Calculated properties

compound & space group & case & method & calculated band gap [eV] \\
\hline
BaPtPb & No. 198 & lattice fixed to that of BaPtGe & DFT (PBEsol) & 0.00 \\
Pt$_{4}$GeTe$_{5}$ & No. 166 & +2.4% (11$\bar{2}$0) biaxial strain & HISS & 0.00 \\